Simulation summary

At the DFT-HSE06 level, tetragonal Y₄AlAs₅ (space group I4/m) (remark: doubtful: it includes the strain energy of another functional's geometry) shows a ΔH_f of -1.42 eV per atom.
At the LDA (VWN) level, hexagonal HfAuB₄ (space group P6/mmm) shows a density of states N(E) averaged over approximately E_F ± 0.2 eV of 0.347 states/eV per atom.
At the DFT-r2SCAN level, monoclinic AgInOS (space group P2₁/c) (at the lattice parameters of AgGaOS) shows a directional harmonic mean hole mass ⟨1/m_h*⟩⁻¹ of 1.696 m₀ and a median optical transition energy of 5.381 eV.
According to DFT (LDA), tetragonal TiCr₅Ga₂ (space group P-4m2) (+1.5% uniaxial strain parallel to [100]) has a density of states N(E) averaged over approximately E_F ± 0.2 eV of 0.802 states/eV per atom.
At the HISS+SOC level, monoclinic CuAuBi₂Te₆ (space group Cm) (remark: doubtful: the gap is so narrow that the bands may be crossed or inverted) shows a theoretical E_gap of 0.14 eV.
At the DFT-r2SCAN level, tetragonal TaPt₆Sn (space group P4/mmm) ((001) biaxial strain, ε = -1.5%) shows a lattice parameter a of 3.933 Å, a cell length c of 8.186 Å, a volumetric mass density of 19.28 g/cm³, a mean NN distance of 2.767 Å, a minimum distance from Sn to its nearest neighbors of 2.781 Å and a longest Sn bond length in the first coordination shell of 2.916 Å.
According to r²SCAN+D4, orthorhombic CaZn (space group Pnma) has a density of states N(E) averaged over approximately E_F ± 0.2 eV of 0.704 states/eV per atom.
At the r²SCAN+rVV10 level, orthorhombic VCo₄Ga₃ (space group Cmcm) (remark: doubtful: it includes the strain energy of another functional's geometry) shows a ΔH_f of -0.25 eV per atom.